Computed values

At the r²SCAN level, Li2UN2 (space group P-3m1) shows an average DOS within approximately ±0.2 eV of the Fermi level of 0.248 states/eV per atom, a spin polarisation near the Fermi level of 99.12 % and a maximum local spin moment of 1.938 Bohr magnetons.

According to HSE, H replacing F (H_F) (site 1 of 2) in Cd₄OF₆ (space group P4₂/nmc) (1 of 24 replaced) has a computed largest Eg near the Fermi energy of 3.500 eV and a computed energy of the lowest unoccupied state relative to the highest occupied state of 3.500 eV.